TiSi₃C₄ (Amm2) | mBEEF | conduction-band effective mass 0.56 m_e
Sc₂S₂Se (Immm) | DFT-PBEsol | E_form -1.9 eV/atom
Ag₂CdGeSe₂Te₂ (C2) | DFT (LDA) | volume per atom 28 Å^3/atom
NiPd₂Sn (P4/mmm) | DFT-PBEsol | speed of sound (longitudinal, polycrystalline) 5.015 km/s | transverse sound velocity vt of the polycrystalline aggregate 2.564 km/s | ΘD (elastic) 349.2 K